First-principles data

| crystal | symmetry | case | theory | remark | work function φ [eV] |
|---|---|---|---|---|---|
| W2B | I4/mcm | (101)-oriented surface, 5.4 Å film | DFT (r2SCAN) | - | 4.24 |
| RuPdGa2 | - | (110)-oriented film, about 9 Å thick, with Al for the outermost Ga | hybrid DFT (HSE06) | doubtful | 4.83 |
| YbCuSb2 | - | (100) film, about 13 Å thick, with Lu for the outermost Yb | DFT (PBEsol) | - | 4.26 |
| Mg2LaAs2 | - | (10-11)-oriented film, about 10 Å thick (on the ordered crystal's own axes), with Bi for the outermost As | HISS | - | 4.60 |
| Sc4AgZn | P4/mmm | (110)-oriented surface, 9.2 Å film | r2SCAN+SOC | - | 3.24 |
| CoNi3 | Imm2 | (100)-oriented surface, 7.3 Å film | DFT (r2SCAN) | - | 4.22 |
| Hf5AlPb2 | I4/mcm | (101)-oriented surface, 9.8 Å film | DFT (PBEsol) | - | 3.84 |
| TiMo11 | Cmmm | (010)-oriented surface, 6.6 Å film | DFT (r2SCAN) | - | 4.79 |